Calculated properties

When B migration by the interstitial mechanism in Mo (Im-3m) is calculated with r2SCAN + harmonic transition-state theory (remark: this method missed its lab check on diffusivities), the log₁₀ D (D in m²/s) at 100 °C is -23.7, the log₁₀ D (D in m²/s) at 400 °C is -16.1, the log₁₀ D (D in m²/s) at 800 °C is -12.5, the activation energy for diffusion from the Arrhenius slope at 400 °C is 1.27 eV and the log₁₀[D₀/(m² s⁻¹)] at 400 °C is -6.6.
We ran transition-state theory on r2SCAN+rVV10 on the etch step (*Si)3SiH + HF(g) + NH3(g) → (*Si)3SiF + H2(g) + NH3(g) (HF replacing H, with NH3 as the proton's relay) on mono-H-terminated Si(111), one H per top-layer Si (1.15 nm² cell) (remark: this method missed its lab check on barriers) and found that its log10 of the kinetic constant in s⁻¹ for the adsorbed molecule passing over the barrier at 25 °C is -1.0, its log10 of the kinetic constant in s⁻¹ for the adsorbed molecule passing over the barrier at 250 °C is 4.1 and its log10 of the kinetic constant in s⁻¹ for the adsorbed molecule passing over the barrier at 600 °C is 6.7.
We ran LAK on r2SCAN geometries on an In atom (neighbours O at 2.10, 2.13, 2.16, 2.26, 2.27 and 2.29 Å; nearest metal In at 3.13 Å; 4.31 Å from the defect) at an O vacancy (charge +1; the missing O was bonded to 1 In and 2 Ga; nearest metals Ga at 1.7 Å, In at 2.1 Å, Ga at 2.1 Å, Ga at 3.2 Å and In at 3.2 Å) in amorphous In-Ga oxide (In:Ga = 3:1) (remark: not checked against measurements; a learned potential made the glass; the isotropic part lacks core polarization; this form is never the stable one in HSE06) and found that its Fermi contact term for ¹¹⁵In is 84.0 MHz, its ¹¹⁵In hyperfine coupling tensor principal component (smallest in magnitude) is 80.0 MHz, its ¹¹⁵In hyperfine coupling tensor principal component (intermediate in magnitude) is 80.0 MHz and its largest-magnitude principal value of the ¹¹⁵In hyperfine tensor is 91.0 MHz.
We ran r2SCAN-D4//ωB97X-D3(BJ) on the gas-phase reaction Ru(chd)(CO)2 + C6H5OH → RuH(OC6H5)(chd)(CO)2 (second reactant: a molecular model of a phenolic hydroxyl; surface modeled: an oxidised carbon mask, or a resist; chd: 1,3-cyclohexadiene) (remark: not checked against measurements) and found that its ΔH_rxn at 298 K is -36.6 kJ mol⁻¹.